Simulation summary

Within revPBE0, double perovskite LiLa₂TaO₆ (at a pressure of 12 GPa) is found to have a computed bandgap of 6.5 eV.